Calculated properties

* amorphous InGaZnO4 of low density (5.53 g/cm³), O atom (bonded to 2 In and 2 Zn; 3.99 Å from the defect) at interstitial H (charge -1; as a hydroxyl; nearest metals Ga at 2.4 Å, In at 2.6 Å, In at 2.7 Å, Ga at 2.7 Å and Ga at 2.9 Å): r²SCAN (remark: such values missed their lab check; a learned potential made the glass; metals trap two of the electrons, and in HSE06 such forms are almost never as stable as charge +1; the sign means little, as η is near 1) ¹⁷O C_Q 0.92 MHz, asymmetry parameter of the nuclear quadrupole interaction 0.93